| Compound | Symmetry | System | Method | Remark | Result |
|---|---|---|---|---|---|
| CuAgGa2Br8 | C2 | at 1.5 GPa | PET-OMAD-S (machine-learned potential) | - | average volume per atom 27.2 A^3/atom |
| LuRhH6 | R-3m | - | r2SCAN | - | enthalpy of formation -0.40 eV/atom |
| TaPt2 | Cmcm | +0.75% uniaxial strain along [100] | PBEsol | - | lowest zone-center optical phonon frequency (negative if imaginary) 59.77 cm⁻¹ |
| dicalcium germanate (Ca2GeO4) | Pbam | - | PBEsol | - | enthalpy of formation -2.56 eV/atom |
| CuGa2AsS2 | I-4m2 | - | HISS | - | CBM effective mass 0.19 m_e |
| Te4Sb3AsCl4 | Cm | - | rVV10 | - | average volume per atom 31.5 A^3/atom |
| ordered Sn0.875Si0.125 | R3m | +1.5% biaxial strain in the (11-20) plane, other dimensions held | HSEsol | - | DOS within ~0.2 eV of EF 0.030 states/eV per atom; E(ε) − E(0) 5.444 meV/atom; average in-plane normal stress (+ tensile, − compressive) 1.752 GPa |
| AuAgCu2 | P4/mmm | - | HISS | - | bulk modulus B 120 GPa |
| MgGa4P4S | R3m | - | r2SCAN | - | ρ 3.670 g/cm3; ⟨dNN⟩ 2.362 Å; a-axis lattice constant 3.871 Å; length of lattice vector c 48.03 Å; average distance from the Mg site to its 4 nearest neighbors 2.458 Å |
| CdPbGeO4 | Pmc21 | -0.8% biaxial strain in the (100) plane | HSE06 | - | E(ε) − E(0) 0.824 meV/atom; average in-plane normal stress (+ tensile, − compressive) -1.128 GPa |
| Cu2Pb3Se2Te3 | R3m | - | PBEsol | without LO-TO splitting | maximum zone-center phonon frequency (no LO-TO splitting) 140 cm⁻¹ |
| LiNaHgF6 | P312 | - | PBEsol | - | average volume per atom 12.9 A^3/atom |
| Li2BaSnO4 | I-42m | - | RS-DDH | - | calculated electronic band gap 5.39 eV |
| CaCu2Te2 | P-3m1 | - | BEEF-vdW | - | calculated electronic band gap 1.18 eV |
| scheelite-type scandium orthovanadate | I41/a | +0.75% biaxial strain in the (001) plane | PBEsol | - | total (electronic + ionic) dielectric constant 24.2 |
| La2Lu4CuAg | I4mm | - | PET-OMat-S (machine-learned potential) | - | average volume per atom 27.8 A^3/atom |
| Sc2HfN3 | Immm | - | HSE12s | - | average volume per atom 11.3 A^3/atom |
| NbPd4 | I4/m | -1.5% biaxial strain in the (001) plane, other dimensions held | HSE06 | - | lowest zone-center optical phonon frequency (negative if imaginary) 140.3 cm⁻¹ |
| Pb2HfTiO6 | Cm | - | SCAN+rVV10 | - | average volume per atom 13.9 A^3/atom |
| Zr2CrZn3 | R-3m | - | MACE-MPA-0 (machine-learned potential) | - | bulk modulus B 93 GPa |
| YAgSe2 | P-421m | - | PET-MAD-S 1.6 (machine-learned potential) | - | average volume per atom 24.6 A^3/atom |
| HfCu | Pmma | on the lattice of HfPd | PBEsol | - | DOS within ~0.2 eV of EF 1.080 states/eV per atom; Fermi velocity averaged over the Fermi surface 2.801 10⁵ m/s; Drude ħω_p (rms average over x, y and z) 4.353 eV; ρ × λ (directional average) 10.24 10⁻¹⁶ Ω m² |
| CaYS2 | P4/mmm | - | LDA | without LO-TO splitting | maximum zone-center phonon frequency (no LO-TO splitting) 319 cm⁻¹ |
| LiCd2AlSe4 | I-42m | - | r2SCAN | - | enthalpy of formation -1.01 eV/atom |
| Al8P4As3Sb | P3m1 | -0.75% uniaxial strain along [11-20] | WC | - | calculated direct gap Eg,dir 0.419 eV |
| WMoIrAl | F-43m | - | r2SCAN | without LO-TO splitting | maximum zone-center phonon frequency (no LO-TO splitting) 315 cm⁻¹ |
| gallium(II) oxide (GaO) | Immm | - | DD-r2SCANH | - | calculated electronic band gap 3.75 eV |
| ordered Cd0.5Zn0.5O | R3m | - | r2SCAN | doubtful | average lattice thermal conductivity at 300 K 6.879 W m⁻¹ K⁻¹; κL,c(300 K) 4.074 W m⁻¹ K⁻¹; isotropic average of the lattice thermal conductivity tensor at 300 K in the absence of isotopic disorder 7.072 W m⁻¹ K⁻¹ |
| arsenic sulfoiodide (AsSI) | C2/m | - | DSH | - | calculated electronic band gap 1.97 eV |
| Ta2Pd3 | Fmmm | - | r2SCAN | - | calculated electronic band gap 0.00 eV |
| Zr2AuCu | Cmmm | - | PBEsol | - | DOS within ~0.2 eV of EF 1.001 states/eV per atom; Fermi velocity averaged over the Fermi surface 4.946 10⁵ m/s; Drude ħω_p (rms average over x, y and z) 6.641 eV; ρ × λ (directional average) 6.444 10⁻¹⁶ Ω m² |
| Ti3RhMnCo | I4/mmm | - | HSE06 | doubtful | enthalpy of formation -0.41 eV/atom |